First-principles data

compound; space group; method; result
Sr3Ga10GeO20; C2/m; r²SCAN shifted to the HSE06 gap; "n_a(589 nm) 1.78; refractive index n along [010] at λ = 589 nm 1.80; refractive index n for 589 nm light polarised normal to (001) 1.81"
C15H14O6; P21; r²SCAN+rVV10 shifted to the HSE06 gap; "refractive index n along [010] at λ = 589 nm 1.62; refractive index at 589 nm for light polarized at 26° to a 1.69; index of refraction at 589 nm for light polarized 19° from the c-axis 1.79"
Sr2AcPaO6; P21/c; r²SCAN shifted to the HSE06 gap + SOC; "index of refraction at 589 nm almost perpendicular to the ab-plane 1.90; refractive index n along [010] at λ = 589 nm 1.91; refractive index at 589 nm for light polarized at 6° to a 1.92"
ternary skutterudite Rh2Ge3S3; -; r²SCAN shifted to the HSE06 gap; "refractive index at 589 nm (E ⊥ c) 4.21; index of refraction for c-polarized light (589 nm) 4.13"